Calculated properties

Q: What does DFT-PBEsol give for Ge3Si3N8 (space group R3)?
A: The electron effective mass is 0.34 mₑ.

Task: estimate the DFT-r2SCAN result for vacancy-ordered double perovskite SnRb2Cl6 (space group Fm-3m).
Answer: electron effective mass 0.53 mₑ

Task: estimate the DFT-PBE result for Sn5CaBa4O15 (space group P4/mmm).
Answer: electron effective mass 0.15 mₑ

Q: What does DFT (LDA) give for HgCdBr4 (space group P-4m2)?
A: The electron effective mass is 0.23 mₑ.

Task: estimate the DFT (LDA) result for Zn5HgSe6 (space group Pm) (biaxially strained by +1% in the (001) plane).
Answer: electron effective mass 0.06 mₑ

Task: estimate the PBE+D4 result for GaAl3N4 (space group Pm) (+2% biaxial strain in the (010) plane).
Answer: electron effective mass 0.26 mₑ

Task: estimate the mBJ result for GaLuO3 (space group R3c).
Answer: electron effective mass 0.45 mₑ

Q: What does DFT (LDA) give for Sn3GeO8 (space group Pmmm) (-1% biaxial strain in the (001) plane)?
A: The electron effective mass is 0.18 mₑ.

Task: estimate the DFT-PBEsol result for TiHf3O8 (space group P-43m).
Answer: electron effective mass 2.07 mₑ

Task: estimate the DFT (LDA) result for GaB2N2As (space group Cm) (biaxially strained by +1.2% in the (001) plane).
Answer: electron effective mass 0.35 mₑ

Q: What does AM05 give for elpasolite ScKRb2F6?
A: The electron effective mass is 0.53 mₑ.

Task: estimate the DFT-PBE result for Pb2HfTiO6 (space group P4/mmm) (remark: doubtful).
Answer: electron effective mass 0.74 mₑ

Q: What does DFT-r2SCAN give for Al2LuLaO6 (space group R32)?
A: The electron effective mass is 1.47 mₑ.

In experiments on BaO (phase not stated), the electron mass is 0.86 m_e (500 to 700 K, polaron, Hall mobility).
Task: estimate the PBE+SOC result for rock-salt BaO (space group Fm-3m).
Answer: electron effective mass 0.51 mₑ

Q: What does DFT (LDA) give for a two-dimensional (2D) nanosheet of AlSe (εxx = +1.5%, other strain components zero, x ∥ shortest lattice vector)?
A: The electron effective mass is 0.34 mₑ.

Task: estimate the GLLB-SC result for HfCl4 (space group P2/c) (-0.5% uniaxial strain along [001]).
Answer: electron effective mass 2.46 mₑ

Q: What does DFT (LDA) give for AlGaBP3 (space group P3m1) (remark: doubtful)?
A: The electron effective mass is 0.41 mₑ.

Q: What does DFT (LDA) give for GaIn3S4 (space group P3m1) (lattice parameters set to In3GaSe4 values) (remark: doubtful: the gap is so narrow that the bands may be inverted)?
A: The electron effective mass is 0.13 mₑ.

Q: What does DFT (LDA) give for Al2O3 (space group R-3)?
A: The electron effective mass is 0.40 mₑ.

Experimentally, CdS (P63mc) has an electron mass of 0.2 m_e (300 K).
Task: estimate the DFT-r2SCAN result for zinc blende CdS (remark: doubtful).
Answer: electron effective mass 0.15 mₑ

Q: What does DFT (LDA) give for CdZn2Se3 (space group P3m1)?
A: The electron effective mass is 0.06 mₑ.

Q: What does DFT-r2SCAN give for TiSiS4 (space group P2)?
A: The electron effective mass is 1.04 mₑ.

Task: estimate the TASK result for Mo3WS6Se2 (space group Cm) (under 3 GPa) (remark: doubtful).
Answer: electron effective mass 0.56 mₑ

Q: What does DFT-PBE give for ZnHgS2 (space group P3m1)?
A: The electron effective mass is 0.06 mₑ.

Task: estimate the DFT-PBEsol result for AlPO4 (space group I-4).
Answer: electron effective mass 0.56 mₑ

Task: estimate the GLLB-SC result for Cd2SeSO8 (space group Amm2) (biaxially strained by +0.8% in the (001) plane).
Answer: electron effective mass 0.48 mₑ

Task: estimate the DFT-r2SCAN result for SnPbSi2O8 (space group Imm2) (at 5 GPa).
Answer: electron effective mass 0.27 mₑ

Q: What does DFT-PBE give for BeHfP2 (space group R3m) (at 1 GPa)?
A: The electron effective mass is 0.72 mₑ.

Q: What does mBJ give for Sn3SiO8 (space group R-3) (biaxially strained by +1.6% in the (0001) plane)?
A: The electron effective mass is 0.24 mₑ.

Task: estimate the optB88-vdW result for MgFBr (space group P63/mmc) (+2.4% strain along the [1-100] axis, no transverse cell relaxation).
Answer: electron effective mass 0.38 mₑ

Task: estimate the DFT-PBEsol result for NaLiAl2O4 (space group C2221).
Answer: electron effective mass 0.45 mₑ

Task: estimate the GLLB-SC result for natroxalate (NaCO2) (uniaxial strain ε = +1% along [010]) (remark: doubtful: the differences between the cells may be largely numerical noise or rounding).
Answer: electron effective mass 3.71 mₑ